Simulation summary

| Crystal | Symmetry | Case | Theory | Remark | Result |
|---|---|---|---|---|---|
| 2H-tungsten disulfide | P6<sub>3</sub>/mmc, #194 | nitrogen substituting for sulfur, 2H polytype, at the measured lattice, charge 0, C3v symmetry, local vibrational mode: the 3rd highest of 3, mostly of atoms other than the defect's N, in a phonon gap | r²SCAN | - | mode KE fraction on one W at 2.01 Å from defect N (max. of 3 values) 0.28; kinetic energy fraction of the mode localized on the 2nd largest contributor of the 3 W neighbors at 2.01 Å from the defect N 0.27; mode KE fraction on one W at 2.01 Å from defect N (3rd highest of 3 values) 0.23 |
| ferroelectric orthorhombic hafnium oxide | - | defect pair of titanium substituting for hafnium and the hydrogen interstitial, charge -2, C1 symmetry, local vibrational mode: the highest of 3 | r²SCAN | - | fraction of the mode's kinetic energy localized on the defect's H atom 0.98 |
| cubic yttrium oxide | - | defect pair of silicon substituting for yttrium and silicon substituting for yttrium, charge +2, C1 symmetry, local vibrational mode: the 6th highest of 8, mainly a stretch of O-Si | r²SCAN | - | kinetic energy distribution (KED) fraction for the more strongly contributing of 2 O atoms located 1.69 Å from the defect Si 0.54; modal KE fraction on the other defect Si 0.31; fraction of the mode's kinetic energy on one of the two Si atoms of the defect 0.03; fractional contribution to the kinetic energy of the mode from one oxygen atom located 1.66 Å from the defect silicon 0.03; fraction of the mode's kinetic energy on an O atom 1.69 Å from the defect's Si (smaller fraction of 2 such atoms) 0.02; displacement angle θ relative to ⟨111⟩ (other Si of the two in the defect) 18 degrees |
| indium phosphide (InP) | - | defect pair of beryllium substituting for indium and a phosphorus-on-indium antisite defect, charge -1, Cs symmetry, local vibrational mode: the 9th highest of 13 found about its light atoms, in a phonon gap | r²SCAN | further local modes may be missing; the cell may be too small | greater of the fractional contributions to the mode kinetic energy from the 2 P neighbours 2.26 Å away from the Be of the defect 0.03; lesser of the fractional contributions to the mode kinetic energy from the 2 P neighbours 2.26 Å away from the Be of the defect 0.02 |
| 4H-silicon carbide | - | defect pair of a silicon-on-carbon antisite defect and a silicon-on-carbon antisite defect, 4H polytype, charge +1, Cs symmetry, local vibrational mode: the highest of 3, in a phonon gap | r²SCAN | - | modal KE fraction (nearby Si, higher value of 2) 0.23; fraction of the mode's kinetic energy localized on the defect's Si atom 0.23; E<sub>kin</sub>(atom)/E<sub>kin</sub>(mode) for Si at 2.16 Å from the defect's Si (higher ratio of 2 such atoms) 0.16; fractional contribution of a nearby silicon atom to the kinetic energy of the mode (lesser of 2 such contributions) 0.11; mode KE fraction on a Si neighbor at 2.16 Å from the defect Si (lower value of 2 such neighbors) 0.05; proportion of the vibrational mode's kinetic energy localised on one silicon atom 2.17 Å from the defect's silicon 0.04 |